Simulation summary

- monoclinic Sc6BiSe3 (P21/m), (010) facet, 5.8 Å film: HSE06 hybrid DFT (remark: doubtful: it includes the strain energy of another functional's geometry) surface energy per unit area 0.87 J m-2
- rhombohedral KNa2YCl6 (R-3): TM volume per atom 28.5 Å^3/atom